DFT results

When the Si–C bond-breaking reaction between H2O and the organosilicate low-k model compound Si(OSiH3)(OH)2-CH3 in the aqueous phase (extra explicit H2O: 3, medium: pure water, mechanism: associative) is calculated with ωB97M-V/C-PCM//B3LYP-D4 (remark: this method missed its lab check), the ΔG(separated reactants → reactant complex) at 25 °C is 12.3 kJ/mol, the ΔG(INT1, adduct) at 25 °C relative to separated reactants is 111.8 kJ/mol, the free energy at 25 °C of the second activated complex (2 hydrogen transfers) relative to the sum of the individual reactant free energies is 114.0 kJ/mol, the relative free energy at 25 °C of the adduct formed as the second intermediate, with the sum of the isolated reactants set to zero is 62.1 kJ/mol, the Gibbs energy of the third transition state relative to the separated reactants (Si-C breaks and 2 H transfers, 25 °C) is 205.2 kJ/mol and the Gibbs free energy of the product complex relative to the separated reactants at 25 °C is -78.4 kJ/mol.
When the aqueous cleavage of the Si-O bond of SiF-O at a corner of the cube Si8O12, whose other corners bear H (a cluster model of SiO2) by water (extra explicit H2O: 3, medium: pure water, mechanism: associative) is calculated with LC-ωPBE-D3(BJ)/SMD//B3LYP-D4 (remark: this method missed its lab check), the ΔG(separated reactants → reactant complex) at 25 °C is 23.8 kJ/mol, the ΔG_TS1 relative to the sum of the isolated reactants (Si–O bond making, T = 25 °C) is 53.1 kJ/mol, the ΔG(INT1, adduct) at 25 °C relative to separated reactants is 15.2 kJ/mol, the relative free energy at 25 °C of the adduct formed as the second intermediate, with the sum of the isolated reactants set to zero is 26.3 kJ/mol, the G(TS3, Si-O breaking + H transfer) − G(separated reactants) at 25 °C is 60.3 kJ/mol and the Gibbs free energy of the product complex relative to the separated reactants at 25 °C is 17.1 kJ/mol.
When the aqueous cleavage of the Si-Si bond of SiH(OSiH3)2-SiH3 (a cluster model of silicon's native oxide) by water (3 further explicit waters, in pure water, associative path) is calculated with PBE0-D3(BJ)/SMD//B3LYP-D4 (remark: this method missed its lab check), the ΔG(separated reactants → reactant complex) at 25 °C is 25.9 kJ/mol, the G(TS1) − ΣG(isolated reactants) at 25 °C (Si–O bond formation and 2 H transfers) is 76.2 kJ/mol, the ΔG(INT1, adduct) at 25 °C relative to separated reactants is 69.5 kJ/mol, the Gibbs free energy of TS2 (Si–Si bond cleavage) relative to the separated reactants at 25 °C is 98.1 kJ/mol, the ΔG of the second intermediate vs. separated reactants (bond broken, new group bound to the center, 25 °C) is 65.4 kJ/mol and the Gibbs free energy of the product complex relative to the separated reactants at 25 °C is -88.0 kJ/mol.
We ran r²SCAN-D4/SMD//B3LYP-D4 on the aqueous cleavage of the Ge-O bond of Ge(OH)2F-OSiH3 (a cluster model of SiGe's oxide) by F⁻ (3 further explicit waters, etchant at 1 mol/L, associative path) (remark: this method missed its lab check) and found that its ΔG(separated reactants → reactant complex) at 25 °C is 1.6 kJ/mol, its ΔG_TS1 relative to the sum of the isolated reactants (Ge–F bond making, T = 25 °C) is 13.6 kJ/mol, its ΔG(INT1, adduct) at 25 °C relative to separated reactants is -30.2 kJ/mol, its Gibbs free energy of TS2 (Ge–O bond formation) relative to the separated reactants at 25 °C is -6.1 kJ/mol, its relative free energy at 25 °C of the adduct formed as the second intermediate, with the sum of the isolated reactants set to zero is -13.2 kJ/mol and its free energy at 25 °C of the third activated complex (2 hydrogen transfers) with the separated reactants taken as zero is 12.0 kJ/mol.
We ran ωB97M-V/C-PCM//B3LYP-D4 on Si–O bond scission in Si(OSiH3)(CH3)2-OSiH3, a molecular model of low-k organosilicate glass, via acidic hydrolysis with H3O⁺ in water (3 additional explicit H₂O, etchant at 1 mol L⁻¹, associative reaction path) (remark: this method missed its lab check; probably too high, as the hydronium must stay beside the bond) and found that its ΔG(separated reactants → reactant complex) at 25 °C is 40.4 kJ/mol, its ΔG at 25 °C from the separated reactants to the first transition state (Si–O bond formation with hydrogen transfer) is 90.3 kJ/mol, its relative Gibbs energy of the intermediate adduct (25 °C, separated reactants taken as zero) is 80.8 kJ/mol and its Gibbs free energy of the product complex relative to the separated reactants at 25 °C is 60.5 kJ/mol.
When the wet-etch step in which aqueous F⁻ breaks the Si-O bond of the SiO2 cluster model Si(OSiH3)(OH)F-OSiH3 (3 additional explicit H₂O, etchant at 1 mol L⁻¹, associative reaction path) is calculated with r²SCAN-D4/SMD//B3LYP-D4 (remark: this method missed its lab check), the ΔG(separated reactants → reactant complex) at 25 °C is 8.3 kJ/mol, the ΔG_TS1 relative to the sum of the isolated reactants (Si–F bond making, T = 25 °C) is 20.5 kJ/mol, the relative Gibbs energy of the intermediate adduct (25 °C, separated reactants taken as zero) is -1.6 kJ/mol, the G_rel(TS2) at 25 °C (Si–O bond rupture, isolated reactants = 0) is 55.7 kJ/mol and the Gibbs free energy of the product complex relative to the separated reactants at 25 °C is 10.5 kJ/mol.
When the aqueous cleavage of the Si-Si bond of SiH2(OH)-SiH2CH3 (a cluster model of carbon-doped silicon) by HF (3 further explicit waters, etchant at 1 mol/L, associative path) is calculated with r²SCAN-D4/SMD//B3LYP-D4 (remark: this method missed its lab check), the ΔG(separated reactants → reactant complex) at 25 °C is 16.8 kJ/mol, the relative Gibbs energy of the intermediate adduct (25 °C, separated reactants taken as zero) is 55.4 kJ/mol, the G(TS2) − G(separated reactants) for Si–Si cleavage with H transfer at 25 °C is 97.3 kJ/mol and the Gibbs free energy of the product complex relative to the separated reactants at 25 °C is -97.0 kJ/mol.
When the aqueous cleavage of the B-N bond of B(OH)2-NHBH2 (a cluster model of boron nitride) by acid hydrolysis with H3O⁺ (3 additional explicit H₂O, etchant at 1 mol L⁻¹, associative reaction path) is calculated with r²SCAN-D4/SMD//B3LYP-D4 (remark: this method missed its lab check; probably too high, as the hydronium must stay beside the bond), the ΔG(separated reactants → reactant complex) at 25 °C is 28.2 kJ/mol, the ΔG_TS1 relative to the sum of the isolated reactants (B–O bond making, T = 25 °C) is 63.9 kJ/mol, the ΔG(INT1, adduct) at 25 °C relative to separated reactants is 62.3 kJ/mol, the Gibbs free energy of the second transition state (H transfer) relative to the separated reactants at 25 °C is 94.5 kJ/mol, the relative free energy at 25 °C of the adduct formed as the second intermediate, with the sum of the isolated reactants set to zero is 67.3 kJ/mol and the Gibbs free energy of the product complex relative to the separated reactants at 25 °C is 0.7 kJ/mol.
When the aqueous oxidation of the Si-Ge bond of SiH-Ge at a corner of a ten-atom cage cut from silicon and capped with H, as on a (111) face, with Si elsewhere (a cluster model of SiGe) by HO2⁻ (microsolvated by 3 additional H2O, c(etchant) = 1 mol/L, oxidation in multiple steps) is calculated with r²SCAN-D4/SMD//B3LYP-D4 (remark: this method missed its lab check), the ΔG(separated reactants → reactant complex) at 25 °C is 20.4 kJ/mol, the ΔG_TS1 relative to the sum of the isolated reactants (Si–O bond making, T = 25 °C) is 35.1 kJ/mol, the relative Gibbs energy of the intermediate adduct (25 °C, separated reactants taken as zero) is 10.7 kJ/mol, the ΔG‡ of TS2 measured from the separated reactants at 25 °C (Ge–O formation with Si–Ge and O–O scission) is 22.8 kJ/mol and the Gibbs free energy of the product complex relative to the separated reactants at 25 °C is -383.9 kJ/mol.
When the aqueous cleavage of the Si-O bond of SiF3-OSi(CH3)3 (a cluster model of a silylated oxide or low-k film) by acid hydrolysis with H3O⁺ (3 additional explicit H₂O, etchant at 1 mol L⁻¹, associative reaction path) is calculated with PBE0-D3(BJ)/SMD//B3LYP-D4 (remark: this method missed its lab check), the ΔG(separated reactants → reactant complex) at 25 °C is 39.1 kJ/mol, the ΔG(INT1, adduct) at 25 °C relative to separated reactants is 57.1 kJ/mol, the Gibbs free energy of the second transition state (H transfer) relative to the separated reactants at 25 °C is 75.1 kJ/mol, the relative free energy at 25 °C of the adduct formed as the second intermediate, with the sum of the isolated reactants set to zero is 67.1 kJ/mol, the Gibbs free energy of TS3 (H transfer) relative to the separated reactants at 25 °C is 67.3 kJ/mol and the Gibbs free energy of the product complex relative to the separated reactants at 25 °C is 54.3 kJ/mol.
When the breaking of the Si-Ge bond in a cluster model of SiGe, SiHF2-GeH3, on reaction with HF in the aqueous phase (3 additional explicit H₂O, etchant at 1 mol L⁻¹, associative reaction path) is calculated with PBE0-D3(BJ)/SMD//B3LYP-D4 (remark: this method missed its lab check), the ΔG(separated reactants → reactant complex) at 25 °C is 30.7 kJ/mol, the ΔG(INT1, adduct) at 25 °C relative to separated reactants is 18.9 kJ/mol, the G_rel(TS2) at 25 °C (Si–Ge bond rupture, isolated reactants = 0) is 67.0 kJ/mol, the ΔG of the second intermediate vs. separated reactants (bond broken, new group bound to the center, 25 °C) is 51.4 kJ/mol, the free energy at 25 °C of the third activated complex (2 hydrogen transfers) with the separated reactants taken as zero is 58.5 kJ/mol and the Gibbs free energy of the product complex relative to the separated reactants at 25 °C is -66.5 kJ/mol.
We ran r²SCAN-D4/SMD//B3LYP-D4 on the breaking of the Si-O bond in a cluster model of SiO2, Si(OH)3-OSiH3, on reaction with H2SO4 in the aqueous phase (associative route in 1 M pre-associated etchant with 3 extra explicit solvent waters) (remark: this method missed its lab check) and found that its ΔG(separated reactants → reactant complex) at 25 °C is 9.0 kJ/mol, its relative Gibbs energy of the intermediate adduct (25 °C, separated reactants taken as zero) is 61.3 kJ/mol, its G_rel(TS2) at 25 °C (Si–O bond rupture, isolated reactants = 0) is 66.5 kJ/mol and its Gibbs free energy of the product complex relative to the separated reactants at 25 °C is 33.1 kJ/mol.
We ran PBE0-D3(BJ)/SMD//B3LYP-D4 on the breaking of the Si-N bond in a cluster model of SiCN, Si(NH2)3-N(CH3)2, on reaction with HF in the aqueous phase (3 additional explicit H₂O, etchant at 1 mol L⁻¹, associative reaction path) (remark: this method missed its lab check) and found that its ΔG(separated reactants → reactant complex) at 25 °C is -32.0 kJ/mol, its ΔG_TS1 relative to the sum of the isolated reactants (Si–F bond making, T = 25 °C) is -0.6 kJ/mol, its relative Gibbs energy of the intermediate adduct (25 °C, separated reactants taken as zero) is -51.8 kJ/mol, its G_rel(TS2) at 25 °C (Si–N bond rupture, isolated reactants = 0) is -43.9 kJ/mol and its Gibbs free energy of the product complex relative to the separated reactants at 25 °C is -99.0 kJ/mol.
When aqueous-phase Ge–O bond scission by HF + H3O⁺ in the GeO2 model cluster GeCl(OH)2-OGeH3 (associative route in 1 M pre-associated etchant with 3 extra explicit solvent waters) is calculated with LC-ωPBE-D3(BJ)/SMD//B3LYP-D4 (remark: this method missed its lab check), the ΔG(separated reactants → reactant complex) at 25 °C is 26.2 kJ/mol, the ΔG at 25 °C from the separated reactants to the first transition state (Ge–F bond formation with hydrogen transfer) is 44.5 kJ/mol, the ΔG(INT1, adduct) at 25 °C relative to separated reactants is 29.9 kJ/mol, the relative free energy at 25 °C of the adduct formed as the second intermediate, with the sum of the isolated reactants set to zero is 5.0 kJ/mol, the G(TS3, Ge-O breaking) − ΣG(isolated reactants) at 25 °C is 31.8 kJ/mol and the Gibbs free energy of the product complex relative to the separated reactants at 25 °C is 18.6 kJ/mol.
We ran LC-ωPBE-D3(BJ)/SMD//B3LYP-D4 on OH⁻-mediated In–N bond scission in the InN model cluster In(OH)2(H2O)-NH2 in water (1 M etchant, +3 explicit H2O, hydrolytic cleavage) (remark: this method missed its lab check; includes the metal's uptake of water; the metal may hold too few waters) and found that its ΔG(separated reactants → reactant complex) at 25 °C is -14.3 kJ/mol, its relative Gibbs free energy of the In–N cleavage TS at 25 °C (separated reactants = 0) is 13.5 kJ/mol and its Gibbs free energy of the product complex relative to the separated reactants at 25 °C is 9.7 kJ/mol.
When the breaking of the Ga-N bond in a cluster model of GaN, Ga(OH)2(H2O)-NHGa(OH)2(H2O), on reaction with HBr in the aqueous phase (microsolvated by 3 additional H2O, c(preassociated etchant) = 1 mol/L, entering ligand first adds to the metal center) is calculated with LC-ωPBE-D3(BJ)/SMD//B3LYP-D4 (remark: this method missed its lab check; includes the metal's uptake of water; the metal may hold too few waters; forms with a further bridge, which can be much lower, were left out), the ΔG(separated reactants → reactant complex) at 25 °C is -29.0 kJ/mol, the ΔG_TS1 relative to the sum of the isolated reactants (Ga–Br bond making, T = 25 °C) is -14.4 kJ/mol, the G(intermediate) − G(separated reactants) at 25 °C (bond intact, new non-aqua ligand on the metal) is -48.6 kJ/mol, the G_rel(TS2) at 25 °C (Ga–N bond rupture, isolated reactants = 0) is 16.7 kJ/mol and the Gibbs free energy of the product complex relative to the separated reactants at 25 °C is -61.5 kJ/mol.